Computed values

At the HSE06 level, ZnBeTeSe (space group Pmc21) (remark: doubtful: it includes the strain energy of another functional's geometry) shows a formation energy referenced to the Pmc21 phases of BeZnTe2 and BeZnSe2 of 42.31 meV/atom.